Simulation summary

With r²SCAN+rVV10, we obtain for a (001)-oriented ferroelectric PbZr0.5Ti0.5O3 film (P4mm) sandwiched between short-circuited rhodium-terminated RhAl(001) electrodes (17 cation planes thick, ending in (Zr,Ti)O2, ordered alloy, CsCl-type RhAl strained to fit the film, abrupt single-domain model, at the interface that the polarization points away from) (remark: not checked against measurements; the electrode is strained by up to 5.2%) a film–electrode spacing, measured from the outermost cations to the first electrode plane of 2.38 Å, an interface-plane rumpling on the electrode side of 0.00 Å, a net charge of the nearer electrode half by Bader partitioning, normalised to interface area of 1.82 e/nm², a Bader atomic charge averaged over the film's outermost O atoms of -1.19 e and a maximum O–cation rumpling at the film's termination (positive for O outward) of 0.30 Å.
Calculations on the Pt(111)/w-Al0.67Sc0.33N(0001)/Pt(111) capacitor in short circuit (8 cation planes thick, ordered alloy with zigzag chains of the rarer cation, fcc Pt strained to fit the film, abrupt single-domain model, with W in place of the metal of the electrode's first plane at its top interface, polarized away from the top interface, at the interface that the polarization points away from) with r²SCAN+rVV10 (remark: not checked against measurements) yield a film–electrode spacing, measured from the outermost cations to the first electrode plane of 2.46 Å, an interface-plane rumpling on the electrode side of 0.07 Å, a net charge of the nearer electrode half by Bader partitioning, normalised to interface area of 4.25 e/nm², a Bader atomic charge averaged over the film's outermost N atoms of -2.00 e and a maximum N–cation rumpling at the film's termination (positive for N outward) of 0.86 Å.